G0W0@ωB97X-D3(BJ)//ωB97X-D3(BJ) predicts that gaseous TeH(tBu) (name: (tert-butyl)hydridotellurium) has an IE of occupied level 1, numbered from the top with degenerate levels merged of 8.0 eV.

r2SCAN on HSE06 geometries predicts that silver substituting for titanium (Ag_Ti) in rutile TiO2 (No. 136) (charge 0, spin 1/2, about D2h symmetry, nucleus: Ti with 6 O at 1.90 to 2.01 Å, 3.6 Å from the atom with the most spin, mean of 4 alike) (remark: hardly checked against measurements for such a metal; this charge is never the stable one; in a test radical the isotropic part was over 25% off the all-electron value) has an isotropic hyperfine parameter a for ⁴⁷Ti of -0.34 MHz and an axial component of the ⁴⁷Ti hyperfine tensor, (A∥ − a_iso)/2 of -0.68 MHz.